Computed values

Within DFT (r2SCAN), Y4Au3Ge [Pmm2] is found to have a modulus of rigidity (G) of 30.6 GPa, an elastic modulus of 82.2 GPa, a Poisson ratio of 0.34, a theoretical density of 8.88 g/cm3, a bulk modulus (K) of 87.3 GPa and a universal anisotropy index A^U of 1.6. Within r2SCAN shifted to the HSE06 gap, K3 Nb1 O9 P2 [P21/c, No. 14] is found to have a long-wavelength refractive index of 1.68, an electronic dielectric constant of 2.81, an optical constant n at 589 nm of 1.70, a double refraction at long wavelengths of 0.024, a Δn(589 nm) of 0.022 and an Abbe number Vd of 40. Cs2 Ge1 Hg1 S4 [C2, No. 5] was studied in r2SCAN+rVV10, where its E_above_hull equals 30 meV per atom, its E_coh equals 3.24 eV atom⁻¹, its theoretical density equals 4.58 g/cm3 and its formation energy with SOC equals -0.906 eV atom⁻¹. Within r2SCAN+U shifted to the HSE06 gap, B2 Ba1 O6 V1 [R-3, No. 148] is found to have an optical absorption edge at 1 μm⁻¹ (direct transitions only) of 2.93 eV, a calculated absorption onset energy minus bandgap of 0.18 eV, an optical absorption edge at 10 μm⁻¹ (direct transitions only) of 3.03 eV, a linear absorption coefficient (direct transitions, 589 nm) of 0.00 per μm and a theoretical maximum power conversion efficiency of a 0.5 μm thick solar cell from direct absorption of 4.3 %. Mg3Au2In [P4/mmm] was studied in DFT (r2SCAN), where its unscreened Drude plasma frequency ħω_p equals 8.31 eV, its minimum unscreened plasma energy over polarizations equals 8.06 eV, its lowest plasmon frequency equals 9.72 eV, its −ε1/ε2 at 633 nm equals 3.1, its total solar absorptance of an opaque surface equals 13 % and its visible light transmission (VLT) through a 10 nm film equals 27 %. Within r2SCAN+rVV10, C8H20NiO8 [P-1] is found to have an elastic tensor component C44 of 32.9 GPa, an elastic tensor component C55 of 26.8 GPa, an elastic tensor component C66 of 22.6 GPa, an elastic tensor component C14 of 12.4 GPa, an elastic tensor component C15 of 9.8 GPa and an elastic tensor component C16 of 5.8 GPa. Al2 Zr3 [P4/mbm, No. 127] was studied in DFT (r2SCAN), where its atomic volume equals 20.5 Å³ per atom. Within DFT (r2SCAN), Zr5NiSb3 [P63/mcm] is found to have a number of electrons in occupied 5p states per Sb atom of 3.6 and an occupied Sb 5p band centre relative to EF of -3.70 eV. C3H8N10O4 [P-1, No. 2] was studied in r2SCAN+rVV10, where its E_f equals -0.07 eV atom⁻¹. Within DFT (r2SCAN), Cr2 Fe2 Ge1 Mn2 Si1 [P-4m2, No. 115] is found to have an average atomic basin volume of chromium from Bader analysis of 11.3 Å³, an average atomic basin volume of manganese from Bader analysis of 11.7 Å³, an average atomic basin volume of iron from Bader analysis of 12.5 Å³, an average atomic basin volume of germanium from Bader analysis of 17.2 Å³ and an average atomic basin volume of silicon from Bader analysis of 15.8 Å³. Within hybrid DFT (HSE06), Br6 In2 K1 Sm1 [R3, No. 146] (remark: 4f levels left out) is found to have a calculated lowest direct bandgap of 4.14 eV. Cs2 Li2 O4 Pu1 [C2/m, No. 12] was studied in DFT (r2SCAN), where its Li–O nearest-neighbor distance equals 1.99 angstrom, its Pu–O nearest-neighbor distance equals 2.21 angstrom and its Cs–O nearest-neighbor distance equals 3.07 angstrom. Within hybrid DFT (HSE06), Cr2 Cs1 O8 Th1 [P-1, No. 2] is found to have a calculated bandgap energy of 1.97 eV. Within DFT (r2SCAN), Cr2 Na2 S6 Ti1 [C2/m, No. 12] is found to have a B/G ratio of 1.57, a longitudinal elastic wave velocity (vl) of 5.55 km/s, a speed of sound (transverse waves) of 3.26 km/s, an average sound velocity of 3.61 km/s, a Debye temperature of 401 K and a minimum phonon thermal conductivity of 0.93 W/mK. Within DFT (r2SCAN), In5 Ir1 La1 [P4/mmm, No. 123] is found to have an atomic volume of 24.2 Å³ per atom. Within r2SCAN+rVV10, Au2 I8 U1 [P-1, No. 2] is found to have a g(EF) of 0.092 per eV per atom.